Computed values

formula  symmetry  method  remark  magnetic moment [μB/atom]
monoclinic Ti2Nb3Te4  C2/m, No. 12  r2SCAN  -  0.00
Rh4O3  P-4m2  r2SCAN  the magnetic order is undecided  0.20
monoclinic ZrTiCrMn2Ni  Cm, No. 8  r2SCAN  -  0.32
rhombohedral MgZr2NbO3N3  R3, No. 146  r2SCAN  -  0.00
CuO  P6222  r2SCAN+U  -  0.00
hauerite (MnS2)  Pa-3  r2SCAN+rVV10  -  0.00
HfWO5  Cc  r2SCAN+rVV10  -  0.00
rhombohedral Sb3Te5  R-3m, No. 166  r2SCAN+rVV10  -  0.00